Computed values

[transition-state theory on rev-vdW-DF2//r2SCAN+rVV10 (no better than guessing on published processes)] adsorbate-free W(110) against non-crystalline Si3N4 with 4.3 NH2 and 4.3 NH per square nanometre, initial uptake of (cyclopentadienyl)trimethoxohafnium after the inhibitor acetic acid (100 Pa; a full layer wherever it stays), precursor partial pressure 10 Pa (remark: this method missed its lab check on sticking probabilities; first steps on ideal surfaces, not a film's selectivity; one patch of a glass that a learned potential made; the slab has a lower form; this approach missed its lab check on selectivity; uptake on Si3N4 may be too low; uptake on W(110) is rough): log10 of the uptake rate ratio of W(110) to Si3N4 at 150 °C = -17.9, log10 of the uptake rate ratio of W(110) to Si3N4 at 250 °C = -14.5, log10 of the uptake rate ratio of W(110) to Si3N4 at 350 °C = -12.3